{"formula": "tetragonal LaC2", "sg": "I4/mmm", "case": "+0.8% strain applied along the [001] axis", "xc": "DFT-PBEsol", "electronic density of states near the Fermi level (within about 0.2 eV) [states/eV per atom]": 0.337, "Fermi velocity averaged over the Fermi surface [10⁵ m/s]": 7.389, "strain energy [meV atom⁻¹]": 1.031, "tension-positive uniaxial stress [GPa]": 2.807}
{"formula": "SnSi5C6", "sg": "C2", "case": "at 20 GPa", "xc": "DFT-PBEsol", "harmonic mean of the directional hole effective masses [m₀]": 0.556}
{"formula": "SnVS4", "case": "freestanding sheet, uniaxial strain of +1% in the sheet plane, transverse to the shortest primitive vector", "xc": "DFT-PBEsol", "net magnetic moment μ [Bohr magnetons per atom]": 0.1}
{"formula": "SrSnO3", "sg": "Imma", "case": "-3% biaxial strain in the (001) plane", "xc": "DFT-PBEsol", "remark": "without LO-TO splitting", "top zone-centre optical mode [cm⁻¹]": 770}